Simulation summary

Formula; Space group; Case; Method; Remark; Result; experimental value
AgCu2Al3; P-3m1; -; HSE03+SOC; -; calculated band gap 0.0 eV; -
Mg₄HgO₅; I4/m, No. 87; -; GGA-PBEsol; -; volume 11 Å³ per atom; -
Ag₂AsS₃; Imm2, No. 44; ε_biax = -3% in the (100) plane; HSE06 hybrid DFT; doubtful: it relaxed to a cell whose proportions differ from the given one's by over 8%; "density of states within about 0.2 eV of the Fermi level 0.100 states/eV per atom; energy relative to the unstrained cell 11.21 meV/atom; mean in-plane stress, positive in tension -2.612 GPa"; -
Ti₆O; P-31m, No. 162; +1.2% axial strain in the [0001] direction; r2SCAN meta-GGA; -; "density of states within about 0.2 eV of the Fermi level 0.710 states/eV per atom; energy relative to the unstrained cell 1.818 meV/atom; uniaxial stress, positive in tension 2.947 GPa"; -
Ta5V; P4/mmm; -; r2SCAN meta-GGA; without LO-TO splitting; highest zone-center phonon 210 cm⁻¹; -
Cu₂ZnSiS₄; Pmn2₁, No. 31; under 10 GPa pressure; DSH; -; calculated band gap 3.6 eV; Cu2ZnSiS4 (wurtz-stannite, Pmn21) at ambient pressure: band gap 2.99 eV (indirect, E perpendicular to c, extrapolated to 0 K)
SbNO; P3₂, No. 145; -; AFQMC; -; cohesive energy 3.497 eV/atom; -
AlIn₃GeO₈; Cm, No. 8; -; GGA-PBEsol; -; bulk modulus 114 GPa; -
Ru2CuAl3; Amm2; -; HSE06 hybrid DFT; -; volume 13 Å³ per atom; -
CdZn₂S₃; Cc, No. 9; -; r2SCAN+D3(BJ)-ATM; doubtful: it includes the strain energy of another functional's geometry; formation energy -1.0 eV per atom; -
RhNiCu₂; Fm-3m, No. 225; -; LDA (VWN); -; "density of states within about 0.2 eV of the Fermi level 1.466 states/eV per atom; mean Fermi velocity 1.690 10⁵ m/s; spin polarisation near the Fermi level -58.59 %; largest spin moment on one atom 0.575 μB"; -
Ta₄Rh; I4/m, No. 87; -; optB88-vdW; -; volume 17 Å³ per atom; -
ZrRhPdAu; Pmmm, No. 47; -1.6% axial strain in the [010] direction; HSE06 hybrid DFT; without LO-TO splitting; highest zone-center phonon 203 cm⁻¹; -
ScI3; R-3; -1.5% biaxial strain in the (0001) plane; DD-RSH-CAM; -; calculated smallest direct gap 4.016 eV; -
MgLu₂GeO₆; R-3, No. 148; -; AM05; -; calculated smallest direct gap 4.612 eV; -
Zr₂MnZn₃; R-3m, No. 166; -; GGA-PBEsol; -; magnetic moment 0.0 μB per atom; -
MgCd₂SeTe₂; P3m1, No. 156; -; DFT-LDA; -; elastic Debye temperature 180.2 K; -
chalcopyrite CuGaS₂; I-42d, No. 122; ε_biax = -0.75% in the (001) plane; HSE06 hybrid DFT; -; lowest optical phonon at the zone centre (negative if imaginary) 81.04 cm⁻¹; -
Ti₂HfMoC₄; P2/m, No. 10; same cell size and shape as Ti₂WMoC₄; LAK; -; density of states within about 0.2 eV of the Fermi level 0.326 states/eV per atom; -
K₂GeH₆; Fm-3m, No. 225; -; GGA-PBEsol; -; electron effective mass 0.39 electron masses; -
LuAl₂N₃; Imm2, No. 44; -; r2SCAN meta-GGA; -; static dielectric constant 10; -
Cu₂Ga₂Se₃S; C2, No. 5; under 2 GPa pressure; PET-OMat-S+D3(BJ) (machine-learned potential); without LO-TO splitting; highest zone-center phonon 340 cm⁻¹; -
Sr₂Pd₃Ge; R-3m, No. 166; -; r2SCAN meta-GGA; -; calculated band gap 0.0 eV; -
CdInBiSe; R3m, No. 160; -; DFT-LDA; -; density of states within about 0.2 eV of the Fermi level 0.083 states/eV per atom; -